At the LDA level, clausthalite (lead(II) selenide) (uniaxially strained by +1.6% along [110]) shows a minimum optical phonon frequency ω<sub>min</sub> at the Γ point (imaginary modes negative) of 27.71 1/cm.